[G0W0@r2SCAN (with r2SCAN's spin-orbit coupling added)] rubidium metatitanate [Cmce]: calculated least direct gap by G0W0 with spin-orbit coupling = 6.66 eV, calculated excess of the least direct gap over the band gap by G0W0 with spin-orbit coupling = 0.03 eV
[G0W0@r2SCAN (with r2SCAN's spin-orbit coupling added)] PbHfB₂O₆ [R3̄]: calculated least direct gap by G0W0 with spin-orbit coupling = 5.96 eV, calculated excess of the least direct gap over the band gap by G0W0 with spin-orbit coupling = 0.17 eV
[G0W0@r2SCAN] vanadium pentoxide [Pnma]: calculated least direct gap by G0W0 with spin-orbit coupling = 3.85 eV, calculated excess of the least direct gap over the band gap by G0W0 with spin-orbit coupling = 0.15 eV
[G0W0@r2SCAN (with r2SCAN's spin-orbit coupling added)] BiRbO₂ [C2/c]: calculated least direct gap by G0W0 with spin-orbit coupling = 3.74 eV, calculated excess of the least direct gap over the band gap by G0W0 with spin-orbit coupling = 0.00 eV
[G0W0@r2SCAN] magnesium hexafluorosilicate [R3̄]: calculated least direct gap by G0W0 with spin-orbit coupling = 13.92 eV, calculated excess of the least direct gap over the band gap by G0W0 with spin-orbit coupling = 0.00 eV
[G0W0@r2SCAN (with r2SCAN's spin-orbit coupling added)] CuPt-ordered GaAlAs2 [R3m]: calculated least direct gap by G0W0 with spin-orbit coupling = 1.89 eV, calculated excess of the least direct gap over the band gap by G0W0 with spin-orbit coupling = 0.00 eV
[G0W0@r2SCAN (with r2SCAN's spin-orbit coupling added)] Be₂CdSe₃ [Fdd2]: calculated least direct gap by G0W0 with spin-orbit coupling = 3.75 eV, calculated excess of the least direct gap over the band gap by G0W0 with spin-orbit coupling = 0.00 eV
[G0W0@r2SCAN (with r2SCAN's spin-orbit coupling added)] chalcopyrite CdGeP2 [I-42d]: calculated least direct gap by G0W0 with spin-orbit coupling = 1.64 eV, calculated excess of the least direct gap over the band gap by G0W0 with spin-orbit coupling = 0.00 eV
[G0W0@r2SCAN (with r2SCAN's spin-orbit coupling added)] CdAlSbS [Cc]: calculated least direct gap by G0W0 with spin-orbit coupling = 1.88 eV, calculated excess of the least direct gap over the band gap by G0W0 with spin-orbit coupling = 0.09 eV
[G0W0@r2SCAN (with r2SCAN's spin-orbit coupling added)] ZnMg₂Se₂S [Cmc2₁]: calculated least direct gap by G0W0 with spin-orbit coupling = 4.19 eV, calculated excess of the least direct gap over the band gap by G0W0 with spin-orbit coupling = 0.00 eV
[G0W0@r2SCAN (with r2SCAN's spin-orbit coupling added)] CdAg₂SiTe₃Se [Cm]: calculated least direct gap by G0W0 with spin-orbit coupling = 1.14 eV, calculated excess of the least direct gap over the band gap by G0W0 with spin-orbit coupling = 0.00 eV
[G0W0@r2SCAN (with r2SCAN's spin-orbit coupling added)] AlNaPo₂ [I4/mcm]: calculated least direct gap by G0W0 with spin-orbit coupling = 1.40 eV, calculated excess of the least direct gap over the band gap by G0W0 with spin-orbit coupling = 0.00 eV
[G0W0@r2SCAN (with r2SCAN's spin-orbit coupling added)] Ga₂Cd₅Se₈ [I4̄m2]: calculated least direct gap by G0W0 with spin-orbit coupling = 1.94 eV, calculated excess of the least direct gap over the band gap by G0W0 with spin-orbit coupling = 0.00 eV
[G0W0@r2SCAN (with r2SCAN's spin-orbit coupling added)] BeCd₃Te₄ [I4̄2m]: calculated least direct gap by G0W0 with spin-orbit coupling = 2.09 eV, calculated excess of the least direct gap over the band gap by G0W0 with spin-orbit coupling = 0.00 eV
[G0W0@r2SCAN (with r2SCAN's spin-orbit coupling added)] HfK₂Se₃ [C2/m]: calculated least direct gap by G0W0 with spin-orbit coupling = 3.52 eV, calculated excess of the least direct gap over the band gap by G0W0 with spin-orbit coupling = 0.23 eV
[G0W0@r2SCAN (with r2SCAN's spin-orbit coupling added)] In₂Hg₃Se₆ [C2]: calculated least direct gap by G0W0 with spin-orbit coupling = 1.11 eV, calculated excess of the least direct gap over the band gap by G0W0 with spin-orbit coupling = 0.00 eV